| Compound | Space group | Theory | Work function φ [eV] |
|---|---|---|---|
| (10-10)-oriented Sr3TlN surface | P63/mmc | r2SCAN+rVV10 | 3.09 |